DFT results

DFT-PBEsol gives the (100) surface of SrFeRhAs2 (I-4m2) (6.0 Å film) a work function of 3.92 eV.
optB88-vdW predicts that a (1 1 0)-oriented TaCu2Al surface (P4/mmm, tetragonal) (film thickness 8.1 Å) has a work function of 4.31 eV.
DFT-HSE06 gives a (110)-oriented film of Ti4AgZn (around 8 angstroms thick, outermost silver swapped out for gold) (remark: doubtful: the cells may be in different spin or electronic states, so their differences needn't come from the stated change) a work function of 3.85 eV.
DFT-HSE06 gives a (0 1 0)-oriented NbW2Mo3 surface (Cmmm, orthorhombic) (film thickness 14.2 Å) a work function of 3.73 eV.
GAM predicts that a (1 1 0)-oriented InAl5 surface (P4/mmm, tetragonal) (film thickness 8.3 Å) has a work function of 4.13 eV.
optB88-vdW gives a (100)-oriented film of BaNi2Si (around 10 angstroms thick, outermost barium swapped out for strontium) a work function of 3.40 eV.
WC predicts that the (110) surface of Co2CuAl3 (P4/mmm) (10.0 Å film) has a work function of 4.69 eV.
DFT-PBEsol predicts that a (0 1 0)-oriented PtNi4CuAl4 surface (Amm2, orthorhombic) (film thickness 7.6 Å) has a work function of 4.84 eV.
DFT-HSE06 predicts that a (1 1 0)-oriented B2 LuCd surface (film thickness 15.3 Å) has a work function of 3.85 eV.
DFT-HSE06 predicts that a (10-10)-oriented film of CaAuSb (around 8 angstroms thick, outermost gold swapped out for mercury) (remark: doubtful: this k-mesh is coarse for a metal) has a work function of 4.56 eV.
DFT-HSE06 gives a (1 1 0)-oriented Hf3Se surface (I-4, tetragonal) (film thickness 15.3 Å) a work function of 3.22 eV.
DFT-PBEsol gives a (1 1 1)-oriented L12 TiRh3 surface (film thickness 6.6 Å) a work function of 4.98 eV.